Q: What does GGA-PBEsol give for a 2D sheet of GeBi₂Te₄?
A: The ionization energy is 5.2 eV.

Task: estimate the r²SCAN result for a 2D sheet of ordered SnS₁.₂₅Se₀.₇₅ (isotropic in-plane strain of +1.2%) (remark: doubtful).
Answer: ionization energy 6.5 eV

Q: What does HSE03 give for a 2D sheet of SnTiS₄?
A: The ionization energy is 6.9 eV.

Task: estimate the DFT-LDA result for a sheet of In3Ga5Se8 (+1% biaxial strain in its plane).
Answer: ionization energy 6.0 eV

Q: What does GGA-PBEsol give for a 2D sheet of ordered In₀.₅Ga₀.₅Se (+1.6% uniaxial strain along the shortest lattice vector) (remark: doubtful)?
A: The ionization energy is 5.9 eV.

Task: estimate the PBE+D3(BJ) result for a sheet of CdCl2.
Answer: ionization energy 8.0 eV

Task: estimate the PBE0@PBE result for a sheet of CdTeMoO6.
Answer: ionization energy 9.3 eV

Q: What does HSE give for a 2D sheet of WSeTe (using the TiSeTe cell parameters)?
A: The ionization energy is 5.4 eV.

Q: What does HSE06@PBE give for a 2D sheet of As₂Se₃ (isotropic in-plane strain of +1.6%)?
A: The ionization energy is 5.7 eV.

Task: estimate the PBE0@PBE result for a 2D sheet of AgBP₂S₆ (isotropic in-plane strain of +1.5%).
Answer: ionization energy 6.9 eV

Task: estimate the PBEsol+D3 result for a sheet of Zn2PBr (+1.5% uniaxial strain along a shortest lattice vector, other dimensions held) (remark: doubtful).
Answer: ionization energy 4.4 eV

Q: What does DFT-LDA give for a 2D sheet of SnS?
A: The ionization energy is 4.8 eV.

Q: What does HSE give for a 2D sheet of BSb (isotropic in-plane strain of +1.2%)?
A: The ionization energy is 4.8 eV.

Q: What does DFT-LDA give for a 2D sheet of Tl₄O₃ (isotropic in-plane strain of -2%)?
A: The ionization energy is 4.7 eV.

Q: What does HSE03 give for a 2D sheet of ordered Mg₀.₅Hg₀.₅Br₂?
A: The ionization energy is 7.5 eV.

Q: What does DFT-LDA give for a 2D sheet of GeSe (isotropic in-plane strain of +2%)?
A: The ionization energy is 4.7 eV.